r2SCAN+rVV10 run on ordered Hg0.5Zn0.5Se (space group Pna2_1, orthorhombic) finished: bulk modulus = 60 GPa
r2SCANh run on AgPN2 (space group I-42d, tetragonal) finished: calculated direct band gap = 3.96 eV, calculated Eg^SOC = 3.12 eV, crystallographic density Dx = 6.32 g cm⁻³, decomposition energy ΔEd (compound minus competing phases) = 102 meV/atom